First-principles data

[transition-state theory on r2SCAN+rVV10] clean (110) facet of Mo, reaction MoO2(acac)2 → C10H13MoO6* + H* (by C-H scission; MoO2(acac)2 = bis(acetylacetonato)dioxomolybdenum) at a full inhibitor layer of aniline (bound by aniline → C6H6N* + ½ H2; 2.6 per nm²), less one molecule per cell,, cell footprint 1.54 nm², gas pressure set to 10 Pa (remark: not checked against measurements; with estimated vibrations): Arrhenius activation energy of the reaction from the adsorbed state (250 °C) = 1.01 eV, log10 of the prefactor of the reaction from the adsorbed state in s⁻¹ (250 °C) = 13.1, log10 of the rate constant of the reaction from the adsorbed state in s⁻¹ (250 °C) = 3.3, log10 of the reverse rate constant in s⁻¹ (250 °C) = 3.7, log10 of the reaction probability per collision (250 °C) = 0.0
[transition-state theory on r2SCAN+rVV10] non-crystalline Al2O3 with 7.2 surface OH groups per square nanometer, reaction O-H* + MoO2Cl2 → O-MoO2Cl* + HCl at a full inhibitor layer of butyltrihydroxysilane (bound by Si(nBu)(OH)3 + OH* → SiC4H11O3* + H2O; 3.6 per nm²), less one molecule per cell,, cell footprint 1.11 nm², gas pressure set to 10 Pa (remark: not checked against measurements; an unconfirmed saddle; one patch of a glass that a learned potential made; the slab has a lower form; with estimated vibrations): Arrhenius activation energy of the reaction from the adsorbed state (400 °C) = 0.09 eV, log10 of the prefactor of the reaction from the adsorbed state in s⁻¹ (400 °C) = 13.2, log10 of the rate constant of the reaction from the adsorbed state in s⁻¹ (400 °C) = 12.5, log10 of the reverse rate constant in s⁻¹ (400 °C) = 12.3, log10 of the reaction probability per collision (400 °C) = 0.0
[transition-state theory on optB88-vdW//r2SCAN+rVV10] Si0.5Ge0.5(100)-(2×1) with the dangling bond of each dimer atom saturated by one Cl, reaction Cl* + SiH4 → H* + SiH3Cl, cell footprint 1.22 nm², gas pressure set to 10 Pa (remark: r2SCAN+rVV10 missed its lab check on sticking probabilities; one random arrangement of the alloy): Arrhenius activation energy of the reaction from the adsorbed state (250 °C) = 1.21 eV, log10 of the rate constant of the reaction from the adsorbed state in s⁻¹ (250 °C) = -1.1, log10 of the reverse rate constant in s⁻¹ (250 °C) = 1.2, log10 of the reaction probability per collision (250 °C) = -13.4
[transition-state theory on r2SCAN+rVV10] clean (0001) facet of Ru, reaction BuSH → SBu* + H* (by S-H scission; BuSH = butanethiol), cell footprint 1.01 nm², gas pressure set to 10 Pa (remark: this method missed its lab check on sticking probabilities): Arrhenius activation energy of the reaction from the adsorbed state (250 °C) = 0.09 eV, log10 of the prefactor of the reaction from the adsorbed state in s⁻¹ (250 °C) = 12.3, log10 of the rate constant of the reaction from the adsorbed state in s⁻¹ (250 °C) = 11.4, log10 of the reverse rate constant in s⁻¹ (250 °C) = -3.1, log10 of the reaction probability per collision (250 °C) = 0.0
[transition-state theory on HSE06-D3(BJ)//r2SCAN+rVV10] OH/NH-covered β-Si3N4(0001), with 6.0 OH nm⁻² and 6.0 NH nm⁻², reaction O-H* + Mo(MeCp)(CO)2(NO) → O-Mo(CO)2(NO)* + MeCpH (Mo(MeCp)(CO)2(NO) = dicarbonyl(methylcyclopentadienyl)(nitrosyl)molybdenum), cell footprint 1.50 nm², gas pressure set to 10 Pa (remark: r2SCAN+rVV10 missed its lab check on sticking probabilities; a higher saddle may lie on the way; an unconfirmed saddle; the slab has a lower form): Arrhenius activation energy of the reaction from the adsorbed state (250 °C) = 1.46 eV, log10 of the rate constant of the reaction from the adsorbed state in s⁻¹ (250 °C) = -2.0, log10 of the reaction probability per collision (250 °C) = -13.0
[transition-state theory on rev-vdW-DF2//r2SCAN+rVV10] bare W(110), reaction C5H14NSi* + NH3 → SiMe3(NMe2) + NH2* at a full inhibitor layer of (dimethylamino)trimethylsilane (bound by SiMe3(NMe2) → SiC5H14N* + ½ H2; 2.0 per nm²), 1.48 nm² cell, gas at 10 Pa (remark: r2SCAN+rVV10 missed its lab check on layers' densities and losses; includes a rearrangement of the surface): Arrhenius activation energy of the reaction from the adsorbed state (250 °C) = 0.98 eV, log10 of the rate constant of the reaction from the adsorbed state in s⁻¹ (250 °C) = 2.6
[transition-state theory on ωB97M-V//r2SCAN+rVV10] methylated a-SiO2 representing SiOCH, with surface densities of 2.8 nm⁻² for Si-CH3 and 1.4 nm⁻² for OH, reaction O-H* + BuCHCH2 → O-(BuCHCH2·H)* (BuCHCH2 = 1-hexene), cell footprint 1.45 nm², gas pressure set to 10 Pa (remark: r2SCAN+rVV10 missed its lab check on sticking probabilities; one patch of a glass that a learned potential made; the slab may have a lower form): Arrhenius activation energy of the reaction from the adsorbed state (250 °C) = 1.93 eV, log10 of the rate constant of the reaction from the adsorbed state in s⁻¹ (250 °C) = -7.0, log10 of the reverse rate constant in s⁻¹ (250 °C) = -9.1, log10 of the reaction probability per collision (250 °C) = -18.4
[transition-state theory on rev-vdW-DF2//r2SCAN+rVV10] O-terminated TiN(111) with 1 ML O on the sites of the next N layer and H on 1/3 of the O atoms, reaction O-H* + Ru(EtCp)(NC4H4) → O-Ru(EtCp)* + pyrrole (Ru(EtCp)(NC4H4) = (ethylcyclopentadienyl)(pyrrolyl)ruthenium), cell footprint 0.93 nm², gas pressure set to 10 Pa (remark: this method missed its lab check on sticking probabilities; a higher saddle may lie on the way; an unconfirmed saddle): Arrhenius activation energy of the reaction from the adsorbed state (250 °C) = 1.64 eV, log10 of the rate constant of the reaction from the adsorbed state in s⁻¹ (250 °C) = -2.2, log10 of the reaction probability per collision (250 °C) = -9.7